DFT results

A surface Rh atom (bonded to 9 Rh, and to N and Si of the adsorbate; 0.1 Å above the adsorbate-free surface's top heavy atom) beside reacted SiMe3(NHSiMe3) (split into C4H13NSi2 (on Rh) and 2 × CH3 (on Rh)) on adsorbate-free Rh(111) (coverage 1.01 × 10¹⁴ cm⁻²) was studied in r2SCAN on r2SCAN+rVV10 geometries (remark: other products may be lower), where its ground-state QTAIM charge of Rh equals 0.07 e and its q_Bader(Rh) with the core hole (hole charge included) equals -0.04 e.
Within r2SCAN+rVV10, one Rh atom adsorbed on 6% biaxially tensile-strained free-standing pristine monolayer h-BN (where the atom settles on the sheet) is found to have a Bader effective charge of Rh, positive for electron loss of 0.14 e, an atomic moment of rhodium by Hirshfeld analysis of 0.93 μ_B, a N↑ − N↓ of 1 μ_B, a nearest-neighbor Rh–N distance of 2.09 angstrom and a nearest-neighbor Rh–B distance of 2.21 angstrom.